DFT (PBEsol) gives a neutral indium antisite on the platinum site (next to 6 Ce and 3 In) in CePtIn (P-62m) (27-atom host supercell) (remark: doubtful: the average over energy may be far from the value at the Fermi level itself, and can even change the other way) a density of states within about 0.4 eV of the Fermi energy of 3.497 states/eV per atom and a spin polarisation of the electronic states near the Fermi level of 18.79 %. DFT (PBEsol) gives PbSi2 (P3m1) a density of states within about 0.4 eV of the Fermi energy of 0.160 states/eV per atom. HISS predicts that a neutral lanthanum antisite on the iridium site in LaIrZn (Pnma) (24-atom host supercell) has a density of states within about 0.4 eV of the Fermi energy of 0.448 states/eV per atom. HSE03 predicts that MgCuP (P6_3/mmc) has a density of states within about 0.4 eV of the Fermi energy of 0.047 states/eV per atom, a G_Hill of 28.30 GPa, a modulus of elasticity (Hill average) of 76.62 GPa, a second-order elastic constant C11 of 182.8 GPa, a second-order elastic constant C12 of 114.5 GPa and a second-order elastic constant C13 of 36.18 GPa. DFT (PBEsol) predicts that lead at the gallium position in Ta4GaP (P4/mcc) (on 1 of 4 sublattice sites) has a density of states within about 0.4 eV of the Fermi energy of 0.534 states/eV per atom. AM05 predicts that gold at the copper position in BaCu2Al3 (Cmcm) (on 1 of 8 sublattice sites) has a density of states within about 0.4 eV of the Fermi energy of 0.292 states/eV per atom. HSE06 hybrid DFT gives tungsten at the chromium position in CrTi2MoN4 (P3m1) (on 1 of 4 sublattice sites) a density of states within about 0.4 eV of the Fermi energy of 0.415 states/eV per atom. DFT (PBEsol) predicts that a neutral In vacancy in CoIn2O4 (Fd-3m) (28-atom cell) has a density of states within about 0.4 eV of the Fermi energy of 0.379 states/eV per atom, a spin polarisation of the electronic states near the Fermi level of -98.31 %, a total spin moment ms of the cell of 15 μB and a maximum atom-resolved spin moment of 2.694 μB. r2SCAN-L gives a neutral vacant oxygen site (3-fold site) in RbO8 (C2/m) (36-atom host supercell) (remark: doubtful: the average over energy may be far from the value at the Fermi level itself, and can even change the other way) a density of states within about 0.4 eV of the Fermi energy of 0.423 states/eV per atom. DFT (PBEsol) gives Hf3BSe3 (P2_1/m) a density of states within about 0.4 eV of the Fermi energy of 0.249 states/eV per atom. HSE03 gives Sc2Cu2Zn3 (C2/m) a density of states within about 0.4 eV of the Fermi energy of 0.483 states/eV per atom. BEEF-vdW predicts that Zr4AgZn (P4/mmm) has a density of states within about 0.4 eV of the Fermi energy of 0.819 states/eV per atom. r2SCAN meta-GGA gives Pd2NiPt3Si4 (Amm2) a density of states within about 0.4 eV of the Fermi energy of 0.158 states/eV per atom, a G_Hill of 43.11 GPa, a modulus of elasticity (Hill average) of 120.5 GPa, a mixing enthalpy with respect to P4/mbm PdNi2Si2 and P4/mbm PdPt2Si2 of 15.41 meV atom⁻¹, a VRH Poisson's ratio of 0.398 and a longitudinal sound velocity vl (polycrystalline) of 4.673 km/s. r2SCAN meta-GGA gives ZrNbCo4 (F-43m) a density of states within about 0.4 eV of the Fermi energy of 1.112 states/eV per atom, a spin polarisation of the electronic states near the Fermi level of 8.29 % and a maximum atom-resolved spin moment of 1.484 μB. N12 predicts that Ge substituting for In (site 3 of 3) in Ca2In8Ga (Cmmm) (1 in 24) has a density of states within about 0.4 eV of the Fermi energy of 0.463 states/eV per atom. MS-B86bl predicts that a neutral vacant aluminum site (site 3 of 3) in Sr2CaAl9 (R-3m) (48-atom host supercell) has a density of states within about 0.4 eV of the Fermi energy of 0.396 states/eV per atom.